Calculated properties

| formula | system | functional | result |
|---|---|---|---|
| an isolated pair of neutral Si and Ir atoms | lowest electronic state found, spin-unrestricted | scalar-relativistic r2SCAN | total spin squared ⟨S²⟩ at an interatomic distance of 2 Å 0.78 |
| gaseous SiH2⁺ | doublet, cation of: silylene | ωB97X-D3(BJ) | Hirshfeld charge on Si 0.91 e; Hirshfeld partial charge on each hydrogen atom 0.04 e; Hirshfeld spin population on the Si atom 0.82; Hirshfeld spin density on each hydrogen atom 0.09 |